DFT results

According to r²SCAN+rVV10, monoclinic C5FeTe5 [C2/c] has a mean first-shell distance at the Te site of 1.908 Å. According to GGA-PBEsol, cubic PdK2F6 [Fm-3m] has a low-frequency dielectric constant of 6.